DFT results

Task: estimate the r2SCAN result for tetragonal AuPdFe (#107).
Answer: Fe-3d N(EF) per eV per Fe atom 1.19, Pd-4d N(EF) per eV per Pd atom 0.32 and Au-5d N(EF) per eV per Au atom 0.14

Q: What does r2SCAN give for monoclinic Ga4Zn2Mg3 (#12)?
A: The Zn-3d N(EF) per eV per Zn atom is 0.009, the Ga-4s N(EF) per eV per Ga atom is 0.074 and the Ga-4p N(EF) per eV per Ga atom is 0.28.

Q: What does r2SCAN give for tetragonal ZnNiSc2C (#123)?
A: The Sc-3d N(EF) per eV per Sc atom is 0.71, the Ni-3d N(EF) per eV per Ni atom is 0.60, the Zn-3d N(EF) per eV per Zn atom is 0.008 and the C-2p N(EF) per eV per C atom is 0.22.

Task: estimate the r2SCAN result for Y4Pt2O (P21/m).
Answer: Y-4d N(EF) per eV per Y atom 0.89, Pt-5d N(EF) per eV per Pt atom 0.12 and O-2p N(EF) per eV per O atom 0.040

Task: estimate the r2SCAN result for Pd3Ag2S (P4132).
Answer: Pd-4d N(EF) per eV per Pd atom 0.41, Ag-4d N(EF) per eV per Ag atom 0.020 and S-3p N(EF) per eV per S atom 0.52

Q: What does r2SCAN give for tetragonal Au2ZrHf3 (#99)?
A: The Hf-5d N(EF) per eV per Hf atom is 0.27, the Zr-4d N(EF) per eV per Zr atom is 0.32 and the Au-5d N(EF) per eV per Au atom is 0.045.

Q: What does r2SCAN give for Cr3AlC (Pm-3m)?
A: The Cr-3d N(EF) per eV per Cr atom is 0.62, the Al-3p N(EF) per eV per Al atom is 0.006 and the C-2p N(EF) per eV per C atom is 0.020.

Q: What does r2SCAN give for tetragonal Ir5Hf4Ca (#123)?
A: The Ca-3d N(EF) per eV per Ca atom is 0.20, the Hf-5d N(EF) per eV per Hf atom is 0.45 and the Ir-5d N(EF) per eV per Ir atom is 0.57.